Computed values

- Ca2Li2SeTeF2 [P4mm]: DFT (PBEsol) bulk modulus 50 GPa
- PdCo₂Pt [#99]: PET-OMat-S (machine-learned potential) bulk modulus 189 GPa
- ordered Sn₀.₂₅Ge₀.₇₅S₂ [#81]: DFT (PBEsol) bulk modulus 19 GPa
- InNiAu₂ [#139]: PET-OMat-S (machine-learned potential) bulk modulus 125 GPa
- Mo5Al [Cmmm]: PET-MAD-S 1.6 (machine-learned potential) bulk modulus 190 GPa
- Sc4LaBi3O12 [P1]: DFT (r2SCAN) bulk modulus 110 GPa
- ScNbO4 [C2/c]: SevenNet-0 (machine-learned potential) bulk modulus 137 GPa
- Sn₅Ge₄Si₃ [#156]: GFN1-xTB (tight binding) bulk modulus 58 GPa
- SnCaSr₂TeSe₃ [#6]: DFT (PBEsol) bulk modulus 46 GPa
- GeSbSe₃ [#148]: rVV10 bulk modulus 32 GPa
- WSi3C4 [Amm2]: MACE-MPA-0 (machine-learned potential) bulk modulus 197 GPa
- zirconium diselenide (ZrSe₂) [#11]: PET-OMAD-S (machine-learned potential) bulk modulus 69 GPa
- HfBa₂S₂Te₂ [#139]: DFT (PBEsol) bulk modulus 51 GPa
- Al₃Ga₂AgMg₃ [#189]: SevenNet-0 (machine-learned potential) bulk modulus 61 GPa
- SiGe₄C [#156]: PET-MAD-S 1.6 (machine-learned potential) bulk modulus 87 GPa
- InNi₂Zn [#123]: hybrid DFT (HSE06) bulk modulus 139 GPa